Computed values

When AgAl2PSe2 (I-4m2) (temperature: 300, doping: 19) is calculated with scattering in proportion to the density of states in r2SCAN with spin-orbit coupling, the thermoelectric power for 10¹⁹ electrons/cm³ at 300 K in the DOS scattering model is -104 μV/K and the Seebeck coefficient α at nh = 10¹⁹ cm⁻³ and T = 300 K with relaxation time τ ∝ 1/DOS is 307 μV/K.